Simulation summary

Calculations on Co6MoW [P-6m2, no. 187] (+3% uniaxial deformation along [11-20]) with r2SCAN+rVV10 yield a net spin moment of 0.4 μB per atom.

With PBEsol, we obtain for FeZrH2 [Cmmm, no. 65] a net spin moment of 0.1 μB per atom.